DFT results

Calculations on N2H4* → NH2NH* + H* on Rh(211) with rev-vdW-DF2 (remark: not checked against measurements) yield a reaction energy for separately adsorbed reactants and products of -0.37 eV.
With rev-vdW-DF2, we obtain for the splitting of N2H4* into 2 NH2* on the ruthenium (0001) facet bearing an acetylacetonate (acac) adlayer of 2.5 ligands per nm² (1.59 nm² cell, acac: acetylacetonate) (remark: not checked against measurements) a reaction energy for separately adsorbed reactants and products of -1.03 eV.